Calculated properties

the hcp Ru(0001) / about 10 Å of melt-quenched Ta2ON / hcp Ru(0001) junction, the lowest in energy of 3 small samples, listed from the bottom up, close-packed rows parallel by LAK + Landauer transport (remark: the same calculation in r2SCAN missed its lab check on sharp joins of pure metals; a learned potential made the glass) => specific resistance 6.76 fΩ m², mean electron reflection probability 92.0 %, Landauer conductance per area 0.1361 ×10¹⁵ S/m²
the gas-phase dissociation HfMeCl3⁺ → HfMeCl2⁺ + Cl by ωB97M-V//ωB97X-D3(BJ) (remark: not checked against measurements) => dissociation energy at 0 K 2.86 eV
N at the Σ11 (113) symmetric tilt boundary about [1-10] in fcc Cu, 1.18 solute atoms per nm² by RPBE (remark: the same calculation in r2SCAN missed its lab check) => segregation energy from its most stable site in bulk Cu (negative if bound) (most stable site) -0.44 eV
the gas-phase dissociative ionization e⁻ + FeCl(CO)4 → FeCl(CO)3⁺ + CO + 2 e⁻ by ωB97M-V//ωB97X-D3(BJ) (remark: not checked against measurements; far from the other functionals) => thermochemical threshold energy at 0 K 8.26 eV